DFT results

Compound & System & Method & Remark & Result \\
\hline
an adlayer of MoCp on Si-terminated hexagonal MoSi2(10-11) & 1.07 nm² cell & optB88-vdW//rev-vdW-DF2 & not checked against measurements & average formation energy per adsorbed species at 0.9 per square nanometre, referred to solid molybdenum and the gases CH4 and H2 4.26 eV; average formation energy per adsorbed species at 1.9 per square nanometre, referred to solid molybdenum and the gases CH4 and H2 4.31 eV; average formation energy per adsorbed species at 2.8 per square nanometre, referred to solid molybdenum and the gases CH4 and H2 4.36 eV \\
an adlayer of N(CH3)2 on Si/Ti-terminated C54-TiSi2(131) (axes a < b < c) & 1.11 nm² cell & rev-vdW-DF2 & not checked against measurements & ΔEf per adsorbate at θ = 0.9 nm⁻² (ref. CH4(g), NH3(g), H2(g)) 0.68 eV; ΔEf per adsorbate at θ = 1.8 nm⁻² (ref. CH4(g), NH3(g), H2(g)) 0.66 eV; ΔEf per adsorbate at θ = 2.7 nm⁻² (ref. CH4(g), NH3(g), H2(g)) 0.65 eV; ΔEf per adsorbate at θ = 3.6 nm⁻² (ref. CH4(g), NH3(g), H2(g)) 0.80 eV; ΔEf per adsorbate at θ = 4.5 nm⁻² (ref. CH4(g), NH3(g), H2(g)) 0.96 eV; ΔEf per adsorbate at θ = 5.4 nm⁻² (ref. CH4(g), NH3(g), H2(g)) 1.16 eV \\
HCOO/Mo(321) & in-plane cell area 1.11 nm² & rev-vdW-DF2 & a forced packing, past saturation & ΔEf per adsorbate at θ = 12.6 nm⁻² (ref. H2O(g), CH4(g), H2(g)) 1.01 eV \\